{"formula": "Mg4Rh5In", "sg": "P4/mmm", "xc": "r2SCAN", "lowest antisite pair formation energy [eV]": -0.47}
{"formula": "TiFe2Al5", "sg": "I4/mmm", "xc": "r2SCAN", "lowest antisite pair formation energy [eV]": 0.56}
{"formula": "iron digermanide", "sg": "I4/mcm", "case": "elements: metals", "xc": "PBEsol", "lowest antisite pair formation energy [eV]": 2.64}
{"formula": "Al9As8N", "sg": "P1", "xc": "r2SCAN", "lowest antisite pair formation energy [eV]": 3.75}
{"formula": "Sc4ZnAl3", "sg": "R-3m", "xc": "r2SCAN", "lowest antisite pair formation energy [eV]": -0.02}
{"formula": "Sc3GaN2", "sg": "P63/mmc", "xc": "r2SCAN", "lowest antisite pair formation energy [eV]": 4.27}
{"formula": "ZnInAsTe", "sg": "R3m", "xc": "r2SCAN", "lowest antisite pair formation energy [eV]": 0.34}
{"formula": "InSbSe", "sg": "Pm", "xc": "r²SCAN+rVV10", "lowest antisite pair formation energy [eV]": 1.78}